First-principles data

crystal, system, theory, remark, result
"SiOCH model surface of methylated a-SiO₂ (2.8 Si-CH₃/nm², 1.4 OH/nm²)", "tetrakis(dimethylamido)hafnium adsorbed on a full inhibitor layer of acetic acid (bound by AcOH + OH* → C2H3O2* + H2O; 0.7 per nm²), 1.45 nm² cell, gas at 10 Pa", transition-state theory on r2SCAN+rVV10, not checked against measurements; one patch of a glass that a learned potential made; the slab may have a lower form; with estimated vibrations, "lg θeq for molecular adsorption at 250 °C, with no reactions considered -8.4"
bare Ru(0001), "tetrakis(dimethylamido)hafnium adsorbed on a full inhibitor layer of trimethylamine (bound by NMe3 → C3H8N* + ½ H2; 3.2 per nm²), 1.57 nm² cell, gas at 10 Pa", transition-state theory on r2SCAN+rVV10, not checked against measurements; with estimated vibrations, "lg θeq for molecular adsorption at 250 °C, with no reactions considered -8.2"
"NH₂/NH-terminated amorphous Si₃N₄ (4.3 NH₂/nm², 4.3 NH/nm²)", "tricarbonyl(trimethylenemethane)ruthenium adsorbed on a full inhibitor layer of butylamine (bound by BuNH2 → C4H11N*; 1.7 per nm²), 1.16 nm² cell, gas at 10 Pa", transition-state theory on ωB97M-V//r2SCAN+rVV10, not checked against measurements; one patch of a glass that a learned potential made; the reference layer relaxed to a lower form; the slab has a lower form; with estimated vibrations, "lg θeq for molecular adsorption at 250 °C, with no reactions considered -6.1"
clean W(110), "MoO2Cl2 adsorbed on a full inhibitor layer of pyridine (bound by pyridine → C5H4N* + ½ H2; 4.7 per nm²), 1.48 nm² cell, gas at 10 Pa", transition-state theory on r2SCAN+rVV10, "not checked against measurements; it binds more strongly between the inhibitors; the adsorbed precursor is ionized, so this holds only at about one per cell; with estimated vibrations", "lg θeq for molecular adsorption at 400 °C, with no reactions considered -5.8"
amorphous Al2O3 with 7.2 OH per nm², "MoCl5 adsorbed on a full inhibitor layer of methanethiol (bound by MeSH + OH* → CH3S* + H2O; 4.5 per nm²), less one molecule per cell,, 1.11 nm² cell, gas at 10 Pa", transition-state theory on HSE06-D3(BJ)//r2SCAN+rVV10, not checked against measurements; one patch of a glass that a learned potential made; the slab has a lower form; with estimated vibrations, "lg θeq for molecular adsorption at 400 °C, with no reactions considered -1.5"